Calculated properties

Within PBEsol+D3, LiSrSb (P-6m2) (remark: without LO-TO splitting) is found to have a highest optical phonon frequency at Γ of 397 cm^-1.
Within GGA-PBEsol, Ti3ZrC2As2 (P3m1) (remark: without LO-TO splitting) is found to have a highest optical phonon frequency at Γ of 585 cm^-1.
Within GGA-PBEsol, LaCo2Si (R-3m) (remark: without LO-TO splitting) is found to have a highest optical phonon frequency at Γ of 387 cm^-1.
Rh2Ni3 (Immm) (ε_biax = -1% in the (100) plane) was studied in SevenNet-l3i5 (machine-learned potential) (remark: without LO-TO splitting), where its highest optical phonon frequency at Γ equals 246 cm^-1.
Within HSE, half-Heusler HfPdSn (F-43m) (remark: without LO-TO splitting) is found to have a highest optical phonon frequency at Γ of 193 cm^-1.
Within PET-OMAD-S (machine-learned potential), ZrGaCd2 (I4/mmm) (on the lattice of ZrGaTl2) (remark: without LO-TO splitting) is found to have a highest optical phonon frequency at Γ of 161 cm^-1.
Within HSE06+D3, tetragonal CHN (I4mm) (P = 1.5 GPa) (remark: without LO-TO splitting) is found to have a highest optical phonon frequency at Γ of 3201 cm^-1.
Within HSE, ScHgGaAl (Pmmm) (remark: without LO-TO splitting) is found to have a highest optical phonon frequency at Γ of 283 cm^-1.
Within GFN1-xTB (tight binding), Ga2Al3P5 (I-4m2) (P = 3 GPa) (remark: without LO-TO splitting) is found to have a highest optical phonon frequency at Γ of 434 cm^-1.
Within PET-OMAD-S (machine-learned potential), B3As2Sb (P3m1) (remark: without LO-TO splitting) is found to have a highest optical phonon frequency at Γ of 679 cm^-1.
Within HSE, Co2Zn2Ge (P-3m1) (remark: without LO-TO splitting) is found to have a highest optical phonon frequency at Γ of 289 cm^-1.
Within GGA-PBEsol, sodium gallium hydride (F-43m) (remark: without LO-TO splitting) is found to have a highest optical phonon frequency at Γ of 1833 cm^-1.
Within SevenNet-0 (machine-learned potential), Al7PSb6 (I-4m2) (remark: without LO-TO splitting) is found to have a highest optical phonon frequency at Γ of 341 cm^-1.
HfNiAl5 (P4/mmm) was studied in PET-OMat-S (machine-learned potential) (remark: without LO-TO splitting), where its highest optical phonon frequency at Γ equals 362 cm^-1.
Within r²SCAN, TaRuCu4 (F-43m) (remark: without LO-TO splitting) is found to have a highest optical phonon frequency at Γ of 399 cm^-1.
BeCdPb2P4 (I-4) was studied in GGA-PBEsol (remark: without LO-TO splitting), where its highest optical phonon frequency at Γ equals 550 cm^-1.